Computed values

* clean Ir(111) surface, surface Ir atom (bonded to 9 Ir, and to 2 C of the adsorbate; 0.2 Å above the adsorbate-free surface's top heavy atom) beside intact adsorbed hexafluoroacetylacetone (enol), coverage 0.98 × 10¹⁴ cm⁻²: r²SCAN+rVV10 length of the shortest iridium–iridium bond 2.66 angstrom, Ir-Ir bond length (max) 2.88 angstrom, shortest Ir(surface)–C(adsorbate) bond length 2.12 angstrom, maximum Ir–C bond distance to the adsorbate 2.16 angstrom